When Sb_Ta (site 2 of 2) in Ta2W3S8Se2 (P1) (1 out of 4) is calculated with rVV10 (remark: doubtful: the average over energy may be far from the value at the Fermi level itself, and can even change the other way), the N(E) within ~0.4 eV of EF is 0.272 states/eV per atom. We ran N12 on Ir substituting for Pt in Pt2PdSi4 (R-3m) (1 in 8) and found that its N(E) within ~0.4 eV of EF is 0.336 states/eV per atom.